Computed values

non-crystalline HfO₂ with 6.7 surface OH groups per square nanometer, tris(methylcyclopentadienyl)yttrium adsorbed, in-plane cell area 1.19 nm² / r2SCAN+rVV10 (remark: crowded by its periodic images; one patch of a glass that a learned potential made) / change in the surface-normal dipole moment per cell on adsorption, positive if its positive end is on the vacuum side -0.41 e Å / vibrational zero-point term in the adsorption energy 0.06 eV / ΔS_ads (harmonic, 250 °C, 1 bar) -226 J/(mol K)